Task: estimate the r2SCAN meta-GGA result for Ta5Rh (P4/mmm).
Answer: DOS at the Fermi level (SOC included) 0.79 per eV per atom and cohesive energy including spin-orbit coupling 7.35 eV per atom

Q: What does r2SCAN meta-GGA give for YMg4Au2 (P4_2/mnm)?
A: The DOS at the Fermi level (SOC included) is 0.58 per eV per atom.

Q: What does r2SCAN meta-GGA give for Ba2RhZn3Sn4 (P-4m2)?
A: The DOS at the Fermi level (SOC included) is 0.53 per eV per atom.

Q: What does r2SCAN+rVV10 give for TaTe3 (P21/m)?
A: The DOS at the Fermi level (SOC included) is 0.20 per eV per atom.

Task: estimate the r2SCAN meta-GGA result for PdPt2Zn (P4/mmm).
Answer: DOS at the Fermi level (SOC included) 0.67 per eV per atom

Q: What does r2SCAN meta-GGA give for YRhBi (F-43m)?
A: The DOS at the Fermi level (SOC included) is 0.93 per eV per atom.

Q: What does r2SCAN meta-GGA give for Hf2NbC3 (Immm)?
A: The DOS at the Fermi level (SOC included) is 0.25 per eV per atom and the cohesive energy including spin-orbit coupling is 7.82 eV per atom.

Q: What does r2SCAN meta-GGA give for Ta3Ga (Cmcm)?
A: The DOS at the Fermi level (SOC included) is 0.41 per eV per atom.

Q: What does r2SCAN meta-GGA give for LaFe4Sn6 (I-42m)?
A: The DOS at the Fermi level (SOC included) is 0.40 per eV per atom.

Q: What does r2SCAN meta-GGA give for VNi12Sb3 (P4/mmm)?
A: The DOS at the Fermi level (SOC included) is 0.77 per eV per atom.

Task: estimate the r2SCAN meta-GGA result for Ti5Ir6Cu (Immm).
Answer: DOS at the Fermi level (SOC included) 0.57 per eV per atom and cohesive energy including spin-orbit coupling 6.29 eV per atom

Q: What does r2SCAN meta-GGA give for Hf2TaMn3 (P6_3/mmc)?
A: The DOS at the Fermi level (SOC included) is 0.76 per eV per atom and the cohesive energy including spin-orbit coupling is 5.01 eV per atom.

Q: What does r2SCAN meta-GGA give for Hf7Pt3 (P6_3mc)?
A: The DOS at the Fermi level (SOC included) is 0.86 per eV per atom and the cohesive energy including spin-orbit coupling is 6.50 eV per atom.

Task: estimate the r2SCAN+rVV10 result for FeTa4Se4 (Pbam).
Answer: DOS at the Fermi level (SOC included) 0.36 per eV per atom

Task: estimate the r2SCAN meta-GGA result for La4Pd5Au2 (P2/m).
Answer: DOS at the Fermi level (SOC included) 0.41 per eV per atom

Task: estimate the r2SCAN meta-GGA result for EuMnOTe2 (C2/m).
Answer: DOS at the Fermi level (SOC included) 1.09 per eV per atom